PET-OMat-S (machine-learned potential) run on CuAgZnSiTe4 in I-4, No. 82 finished: K0 = 46 GPa